{"compound": "CaSrTa2O6", "space_group": "P4/mmm", "method": "MACE-MPA-0 (machine-learned potential)", "E_f [eV per atom]": -2.97}
{"compound": "MgMnTe2", "space_group": "P3m1", "method": "DFT-PBEsol", "E_f [eV per atom]": -0.34}
{"compound": "CsOs2S6", "space_group": "Fd-3m", "method": "DFT-PBEsol", "remark": "doubtful: it includes the strain energy of another functional's geometry", "E_f [eV per atom]": -0.14}
{"compound": "ScTi3O4", "space_group": "Cmmm", "method": "DFT-PBEsol", "E_f [eV per atom]": -2.62}